DFT results

With EV93, we obtain for the Eu₂RuH₆ (110) surface (space group No. 225) (5.2 Å slab) a magnetization M of 1.56 μB/atom. Calculations on PtCu2Ni4 (space group P-1) with r²SCAN+rVV10 yield a magnetization M of 0.41 μB/atom. Calculations on Cr₂CoGe (space group No. 216) with MS-PBEl (remark: doubtful) yield a magnetization M of 0.25 μB/atom. Calculations on the MgMnZn₆ (010) surface (space group No. 38) (4.1 Å slab) with BEEF-vdW yield a magnetization M of 0.40 μB/atom. Calculations on CoPt4Cu3 (space group P1) with PBEsol yield a magnetization M of 0.29 μB/atom. With HSE06, we obtain for the Fe₇Co (100) surface (space group No. 139) (4.0 Å slab) (remark: doubtful: the run may have ended in a false, metastable or unconverged electronic or spin state) a magnetization M of 2.88 μB/atom. With r²SCAN0, we obtain for MnSn₄Te₂Se₃ (space group No. 8) a magnetization M of 0.50 μB/atom. With HSE06, we obtain for Ti₆Co₅Ir (space group No. 71) a magnetization M of 0.45 μB/atom. Calculations on the (11-20) surface of NaLiCuF6 (space group P312) (7.5 Å film) with HSE03 yield a magnetization M of 0.19 μB/atom. With HSE06+D3, we obtain for V₂CdBr₆ (space group No. 12) (remark: not the ground state) a magnetization M of 0.67 μB/atom. With HISS, we obtain for Na₂AuCoO₄ (space group No. 38) (remark: not the ground state) a magnetization M of 0.25 μB/atom. With r²SCAN, we obtain for a (001) film of CaCrO₃ (thickness ≈ 8 Å) (remark: not the ground state) a magnetization M of 0.40 μB/atom.